compound; symmetry; system; measured; method; remark; ΔE_f [eV atom⁻¹]
monoclinic WTaSe4; No. 12; sheet, 1 layer; -; PBE+D3(BJ); -; -0.54
orthorhombic SnSiO4; No. 30; -; -; GGA-PBEsol; -; -2.13
cubic SnGe; No. 216; -; -; PET-OMat-S (machine-learned potential); -; 0.03
Hf3Nb5N8; Amm2; -; -; PET-MAD-S 1.6 (machine-learned potential); -; -1.48
rhombohedral TaS2 (tantalum disulfide); No. 166; sheet, 1 layer; -; RPBE; doubtful: it includes the strain energy of another functional's geometry; -1.03
monoclinic LiAsSe2; No. 12; -; -; GGA-PBE; doubtful: it includes the strain energy of another functional's geometry; -0.54
monoclinic SnVSe4; No. 10; sheet, 1 layer; -; PBE+D3(BJ); -; -0.33
monoclinic SnTaSe4; No. 10; sheet, 1 layer; -; PET-OMat-S (machine-learned potential); doubtful: it includes the strain energy of another functional's geometry; -0.55
Cu3Au-type Pt3Ti; -; -; -; PET-OMAD-S (machine-learned potential); -; -0.88
tetragonal Pb3MgO4; No. 107; -; -; DFT-LDA; -; -1.61
monoclinic WNbS4; No. 6; sheet, 1 layer; -; GGA-PBE; doubtful: it includes the strain energy of another functional's geometry; -1.00
trigonal GeBi2Sb2Te7; No. 156; -; -; DFT-LDA; doubtful: it includes the strain energy of another functional's geometry; -0.13
FeB-type titanium monosilicide; -; -; formation enthalpy = -39.2 kcal/mol (298 K); GGA-PBE; doubtful: it includes the strain energy of another functional's geometry; -0.77
rhombohedral Al2NP; No. 160; -; -; GGA-PBE; -; -0.64
monoclinic InB2Al3P6; No. 8; -; -; GGA-PBEsol; -; -0.27
rhombohedral Pd3AgCo4; No. 166; -; -; WC; doubtful: it includes the strain energy of another functional's geometry; 0.23
hexagonal CsNiCl3 (cesium nickel chloride); No. 194; -; -; r2SCAN meta-GGA; -; -1.62
CsCrF4; P-62m; -; -; GGA-PBEsol; -; -2.75
rhombohedral MgSiN2 (magnesium silicon nitride); No. 166; -; -; r²SCAN+rVV10; doubtful: it includes the strain energy of another functional's geometry; -1.20
Pt4TeS3Se4; -; sheet; -; GGA-PBEsol; -; -0.37
monoclinic AlGaSb2; No. 8; -; -; GGA-PBE; -; -0.16
tetragonal InNi2La2; No. 127; -; -; vdW-DF; doubtful: it includes the strain energy of another functional's geometry; -0.43
trigonal Sn7Ge3Si2; No. 156; -; -; DFT-LDA; doubtful: it includes the strain energy of another functional's geometry; 0.12
monoclinic Mg3Hg3Se4S2; No. 8; -; -; GGA-PBEsol; -; -0.72
rhombohedral GeSb2Se4; No. 160; -; -; r2SCAN meta-GGA; doubtful: it includes the strain energy of another functional's geometry; -0.22
monoclinic Ge2Sb4SeTe7; No. 8; -; -; rev-vdW-DF2; -; -0.12
AuGaTe2; P3m1; -; -; PET-MAD-S 1.6 (machine-learned potential); -; -0.20
trigonal Ti3PbBa2O9; No. 156; -; -; LAK; doubtful: it includes the strain energy of another functional's geometry; -3.16
monoclinic PbSiCSn; No. 8; -; -; r2SCAN meta-GGA; -; 0.55
monoclinic InBiS3; No. 8; -; -; r²SCAN+D3(BJ); -; -0.54
monoclinic BiSbAs2O8; No. 6; -; -; GGA-PBEsol; -; -1.32
monoclinic Ga4Tl4Se2TeS5; No. 6; -; -; PET-OMAD-S (machine-learned potential); -; -0.54